Compound	Symmetry	Theory	Reflectance (λ = 450 nm) [%]	Reflectance (λ = 550 nm) [%]	Reflectance (λ = 633 nm) [%]	Reflectance (λ = 650 nm) [%]
In2Ga3Sn2	P-1	r2SCAN	79	79	80	81